DFT results

MACE-MPA-0+D3(BJ) (machine-learned potential) run on hexagonal In4PN3 (P6_3mc) finished: InN–InP mixing energy (P63mc endmembers as reference) = 45.91 meV/atom